monoclinic Hg3Bi2S2Cl8 (C2/m)
functional: PBE+D3(BJ)
formation energy per atom: -0.86 eV/atom

KI (Pm-3m)
functional: PW91
formation energy per atom: -1.57 eV/atom
lab value: KI (Fm-3m): formation enthalpy = -78.88 kcal/mol, or -1.71 eV/atom (298 K)